Calculated properties

Q: What does DFT-r2SCAN give for Ba₂NiPtN (P4/mmm, tetragonal)?
A: The number of electrons in occupied 2p states per N atom is 4.4 and the normalized first moment of the occupied N 2p projected density of states about E_F is -3.68 eV.

Task: estimate the DFT-r2SCAN result for Hf₃TaAl₂C₂ (P3m1, trigonal).
Answer: number of electrons in occupied 5d states per Hf atom 3.0, normalized first moment of the occupied Hf 5d projected density of states about E_F -2.75 eV, number of electrons in occupied 5d states per Ta atom 3.9, normalized first moment of the occupied Ta 5d projected density of states about E_F -3.01 eV, number of electrons in occupied 3p states per Al atom 2.2 and normalized first moment of the occupied Al 3p projected density of states about E_F -2.53 eV

Task: estimate the r2SCAN+rVV10 result for RbBiMnSe₃ (P2₁/m, monoclinic).
Answer: number of electrons in occupied 4p states per Rb atom 6.0, barycentre of the filled part of the Rb 4p band referenced to the valence band edge E_v -10.66 eV, number of electrons in occupied 6s states per Bi atom 2.0, barycentre of the filled part of the Bi 6s band referenced to the valence band edge E_v -9.97 eV, number of electrons in occupied 6p states per Bi atom 2.3 and number of electrons in occupied 3d states per Mn atom 5.4

Task: estimate the DFT-r2SCAN result for BaMnAsF (P4/nmm, tetragonal).
Answer: number of electrons in occupied 4p states per As atom 4.6, barycentre of the filled part of the As 4p band referenced to the valence band edge E_v -2.27 eV, number of electrons in occupied 2p states per F atom 5.7 and barycentre of the filled part of the F 2p band referenced to the valence band edge E_v -5.68 eV

Q: What does r2SCAN+rVV10 give for TlBa3Br7 (Cmcm)?
A: The number of electrons in occupied 6s states per Tl atom is 2.0, the barycentre of the filled part of the Tl 6s band referenced to the valence band edge E_v is -3.14 eV, the number of electrons in occupied 6p states per Tl atom is 0.8, the number of electrons in occupied 5p states per Ba atom is 6.0, the barycentre of the filled part of the Ba 5p band referenced to the valence band edge E_v is -11.69 eV and the number of electrons in occupied 4p states per Br atom is 5.7.

Q: What does DFT-r2SCAN give for Au₅Ge₂Sb₂ (C2/m, monoclinic)?
A: The number of electrons in occupied 5s states per Sb atom is 1.8, the normalized first moment of the occupied Sb 5s projected density of states about E_F is -9.36 eV, the number of electrons in occupied 5p states per Sb atom is 3.4 and the normalized first moment of the occupied Sb 5p projected density of states about E_F is -3.43 eV.

Q: What does DFT-r2SCAN give for V₁₂Sn₃Bi (Pmmm, orthorhombic)?
A: The number of electrons in occupied 3d states per V atom is 4.0, the normalized first moment of the occupied V 3d projected density of states about E_F is -1.42 eV, the number of electrons in occupied 5s states per Sn atom is 1.3, the normalized first moment of the occupied Sn 5s projected density of states about E_F is -8.58 eV, the number of electrons in occupied 5p states per Sn atom is 3.2 and the normalized first moment of the occupied Sn 5p projected density of states about E_F is -3.41 eV.

Task: estimate the DFT-r2SCAN result for CsPdHg₃ (Pm-3m, cubic).
Answer: number of electrons in occupied 5p states per Cs atom 6.0, normalized first moment of the occupied Cs 5p projected density of states about E_F -10.36 eV, number of electrons in occupied 4d states per Pd atom 9.6, normalized first moment of the occupied Pd 4d projected density of states about E_F -2.88 eV, number of electrons in occupied 5d states per Hg atom 10 and normalized first moment of the occupied Hg 5d projected density of states about E_F -7.49 eV

Task: estimate the DFT-r2SCAN result for Hf₂Ga (I4/mcm, tetragonal).
Answer: number of electrons in occupied 5d states per Hf atom 3.0, normalized first moment of the occupied Hf 5d projected density of states about E_F -1.24 eV, number of electrons in occupied 4s states per Ga atom 1.0, normalized first moment of the occupied Ga 4s projected density of states about E_F -6.61 eV, number of electrons in occupied 4p states per Ga atom 2.5 and normalized first moment of the occupied Ga 4p projected density of states about E_F -2.43 eV

Task: estimate the r2SCAN+rVV10 result for BiPt₂Se₃ (P-3m1, trigonal).
Answer: number of electrons in occupied 6s states per Bi atom 1.9, normalized first moment of the occupied Bi 6s projected density of states about E_F -11.01 eV, number of electrons in occupied 6p states per Bi atom 2.9, normalized first moment of the occupied Bi 6p projected density of states about E_F -3.27 eV, number of electrons in occupied 5d states per Pt atom 8.7 and normalized first moment of the occupied Pt 5d projected density of states about E_F -3.99 eV

Task: estimate the r2SCAN+rVV10 result for ZnIn₂Se₃S (P1, triclinic).
Answer: number of electrons in occupied 3d states per Zn atom 10, barycentre of the filled part of the Zn 3d band referenced to the valence band edge E_v -6.28 eV, number of electrons in occupied 5s states per In atom 1.0, barycentre of the filled part of the In 5s band referenced to the valence band edge E_v -5.99 eV, number of electrons in occupied 5p states per In atom 1.6 and number of electrons in occupied 4p states per Se atom 4.7

Task: estimate the DFT-r2SCAN result for AgZn₃InS₅ (P1, triclinic).
Answer: number of electrons in occupied 4d states per Ag atom 9.8, barycentre of the filled part of the Ag 4d band referenced to the valence band edge E_v -2.59 eV, number of electrons in occupied 3d states per Zn atom 10, barycentre of the filled part of the Zn 3d band referenced to the valence band edge E_v -6.40 eV, number of electrons in occupied 5s states per In atom 0.9 and barycentre of the filled part of the In 5s band referenced to the valence band edge E_v -6.87 eV

Task: estimate the DFT-r2SCAN result for La₂PdPt₄Ga₃ (P-4m2, tetragonal).
Answer: number of electrons in occupied 5d states per Pt atom 8.9, normalized first moment of the occupied Pt 5d projected density of states about E_F -3.62 eV, number of electrons in occupied 4s states per Ga atom 1.2, normalized first moment of the occupied Ga 4s projected density of states about E_F -6.87 eV, number of electrons in occupied 4p states per Ga atom 2.1 and normalized first moment of the occupied Ga 4p projected density of states about E_F -3.40 eV

Q: What does DFT-r2SCAN give for Sc₄Pt₂AgGa (R-3m, rhombohedral)?
A: The number of electrons in occupied 3d states per Sc atom is 1.8, the normalized first moment of the occupied Sc 3d projected density of states about E_F is -2.45 eV, the number of electrons in occupied 5d states per Pt atom is 9.0, the normalized first moment of the occupied Pt 5d projected density of states about E_F is -3.75 eV, the number of electrons in occupied 4d states per Ag atom is 9.7 and the normalized first moment of the occupied Ag 4d projected density of states about E_F is -5.68 eV.

Q: What does DFT-r2SCAN give for Ta₃V₂W (Cmmm, orthorhombic)?
A: The number of electrons in occupied 5d states per Ta atom is 4.1, the normalized first moment of the occupied Ta 5d projected density of states about E_F is -2.02 eV, the number of electrons in occupied 3d states per V atom is 3.9, the normalized first moment of the occupied V 3d projected density of states about E_F is -1.45 eV, the number of electrons in occupied 5d states per W atom is 5.1 and the normalized first moment of the occupied W 5d projected density of states about E_F is -2.11 eV.

Task: estimate the DFT-r2SCAN result for Y5Mg13Zn5 (Cmcm).
Answer: number of electrons in occupied 4d states per Y atom 2.7, normalized first moment of the occupied Y 4d projected density of states about E_F -1.39 eV, number of electrons in occupied 3d states per Zn atom 10 and normalized first moment of the occupied Zn 3d projected density of states about E_F -7.27 eV